Calculated properties

1. Al2O3/SiO2 on Si(001), Si atom (bonded to 1 H at 1.47 Å, 1 O at 1.65 Å and 2 Si at 2.33 to 2.36 Å; 0.5 Å into the Si from the Si/SiO2 interface at the channel's lower face) in a stack: PBEsol ΔSCF on HSE06 geometries (remark: atoms' shifts narrowly missed their lab check; one small model of the interface; the frozen core made Si's shifts 12% too large in test molecules) core-level shift (CLS) of Si 2p from its mean binding energy at interior sites of the silicon layer 0.84 eV, initial-state Si 2p CLS (vs. Si interior average) 0.24 eV, electronic relaxation contribution to the Si 2p BE shift from the average over interior atoms of the silicon layer 0.60 eV
2. the aqueous cleavage of the Si-F bond of Si(SiH3)3-F (a cluster model of silicon after a halogen's etch) by water, 6 further explicit waters, in pure water, associative path: ωB97M-V/SMD//B3LYP-D4 (remark: this method missed its lab check) maximum Gibbs energy rise from the reactants or any minimum to a later transition state at 25 °C 62.3 kJ/mol, log10 k (Eyring, per bond, k in s⁻¹, 25 °C, pure water) 1.9
3. amorphous Al2O3 with 7.2×10¹⁴ OH/cm², butyl(dimethylamino)dimethylsilane adsorbed, A = 2.22 nm² per cell: transition-state theory on HSE06-D3(BJ)//r²SCAN+rVV10 (remark: not checked against measurements; one patch of a glass that a learned potential made; the slab has a lower form) molecular desorption activation energy from the local Arrhenius slope at 250 °C 1.30 eV, log10 of the molecular desorption rate constant in s⁻¹ at 150 °C 5.4, log10 of the molecular desorption rate constant in s⁻¹ at 250 °C 8.4, log10 of the molecular desorption rate constant in s⁻¹ at 350 °C 10.4, log10 of the molecular desorption rate constant in s⁻¹ at 450 °C 11.8
4. cubic Al1 Ru1 in Pm-3m, Nb on Al's site at the antiphase boundary on (112), shift vector 1/2[11-1], laterally offset from the ideal fault structure: DFT-r2SCAN Q_Bader(Nb), site nearest the fault plane 1.00 e, d_min(Nb–X) at the site nearest the fault plane, X = any neighboring atom 2.544 Å, niobium Bader net charge away from the fault (bulk-like site) 1.37 e, distance between Nb and its closest neighboring atom, far from the fault 2.615 Å, relaxation volume at a bulk-like site far from the fault plane 5.4 Å^3
5. SiBrI adspecies on the Si termination of Mo5Si3(110): RPBE//rev-vdW-DF2 (remark: the same calculation in rev-vdW-DF2 missed its lab check) formation energy w.r.t. HBr(g) + SiH4(g) + HI(g) + H2(g) -1.90 eV
6. P21/c ZrO2 co-doped with 6.25% Gd and 3.12% Ge on the cation sublattice, charge-compensated by vacancies on 1.56% of O sites, σ = 0, single SQS configuration, Zr29Gd2GeO63: DFT-HSE06 (remark: not checked against measurements; 4f levels left out) calculated energy gap (counting any defect levels) 5.30 eV
7. amorphous multicomponent oxide with In, Ga and Zn cations in a mole ratio of 1:1:4, O atom (bonded to 1 In, 1 Ga and 1 Zn; 3.58 Å from the defect) at an O vacancy (charge +2; the missing O was bonded to 1 In, 1 Ga and 1 Zn; nearest metals Ga at 1.9 Å, In at 2.1 Å, Zn at 2.3 Å, Zn at 3.2 Å and Zn at 3.3 Å): LAK on r²SCAN geometries (remark: such values missed their lab check; a learned potential made the glass; includes a lasting rearrangement of the glass; the sign means little, as η is near 1) ¹⁷O NMR quadrupolar coupling parameter C_Q -2.75 MHz
8. cubic Al in Fm-3m, free-standing 0.69 nm thick (111) film, 3-atomic-layer slab, ordered Cl adsorption on the top side at a coverage of 7.3 × 10¹⁴ atoms/cm²: PBEsol on rescaled r²SCAN geometries (remark: partly reconstructed from the ideal cut) Fermi-level DOS normalized per conductor atom 0.469 states/(eV atom)